According to HSE06 on r2SCAN+rVV10 geometries, polar o-HfO2 with 6.25% of the cations replaced by Y and 1.56% of the O sites left vacant as compensation ((111) film with εxx = εyy = +1% in the film plane, one Hf30Y2O63 SQS supercell, homogeneous reversal via space group Pbcm, O atoms traversing the cation planes) (remark: not checked against measurements) has a switching barrier of 196.5 meV per formula unit.

At the DFT-LDA level, Ba,Mo-codoped polar orthorhombic HfO2 (Pca2₁) with 6.25% Ba and 6.25% Mo on the cation sites (mechanically free, single SQS configuration Hf28Ba2Mo2O64, uniform polarization flip, spacer layers turn polar and polar layers turn into spacers) (remark: not checked against measurements) shows a switching barrier of 32.4 meV per formula unit, an energy of the reversed state relative to the start, with the dopants left in place of -8.2 meV per formula unit and a spontaneous polarization (half the charge switched along c) of 54.6 μC/cm².

At the r2SCAN+rVV10 level, polar orthorhombic (Pca21) ZrO2 with Ga on 6.25% of the cation sites and compensating vacancies on 1.56% of the O sites ((001) film at -3% biaxial strain, one quasi-random Zr30Ga2O63 cell, uniform polarization reversal with oxygen crossing the cation planes, through Pbcm) (remark: not checked against measurements) shows a switching barrier of 88.3 meV per formula unit, an energy of the reversed state relative to the start, with the dopants left in place of 13.3 meV per formula unit and a spontaneous polarization (half the charge switched along c) of 69.3 μC/cm².

According to GGA-PBEsol, ferroelectric orthorhombic HfO2 (space group Pca21) with 3.12% of the anion sites occupied by Se (uniform P → −P switching, O through the cation planes via Pbcm, unstressed Hf32O62Se2 cell) (remark: not checked against measurements) has a switching barrier of 107.5 meV per formula unit, an energy of the reversed state relative to the start, with the dopants left in place of 0.2 meV per formula unit and a spontaneous polarization (half the charge switched along c) of 58.8 μC/cm².

According to GGA-PBEsol, wurtzite AlN alloyed with In and Lu at 8.33% and 8.33% of the cation sites, respectively (stress-free, single Al40In4Lu4N48 special quasirandom structure, collective polarization reversal through the hexagonal-BN-like intermediate) (remark: not checked against measurements) has a switching barrier of 216.3 meV per formula unit, an energy of the reversed state relative to the start, with the dopants left in place of 4.2 meV per formula unit and a spontaneous polarization (half the charge switched along c) of 125.8 μC/cm².

At the DFT-LDA level, ZrO2, polar orthorhombic Pca21 structure, O sublattice 1.56% vacant with no charge compensation ((111) film, 0% biaxial, Zr32O63 cell, uniform reversal (polar and spacer layers interchange)) (remark: not checked against measurements) shows a switching barrier of 39.6 meV per formula unit, an energy of the reversed state relative to the start, with the dopants left in place of 6.1 meV per formula unit and a spontaneous polarization (half the charge switched along c) of 57.4 μC/cm².

At the HSE06 on r2SCAN+rVV10 geometries level, polar orthorhombic (Pca21) HfO2 with Nd on 6.25% of the cation sites and compensating vacancies on 1.56% of the O sites ((111) film at -2% biaxial strain, one quasi-random Hf30Nd2O63 cell, lowest unconstrained path found for polarization reversal in 32 formula units) (remark: not checked against measurements) shows a switching barrier of 31.9 meV per formula unit.

According to r²SCAN, wurtzite GaN alloyed with Zn and Sn at 16.7% and 16.7% of the cation sites, respectively (σ = 0, Ga32Zn8Sn8N48 SQS (one configuration), lowest path found for P reversal of 48 f.u., no constraint on the path) (remark: not checked against measurements) has a switching barrier of 93.2 meV per formula unit.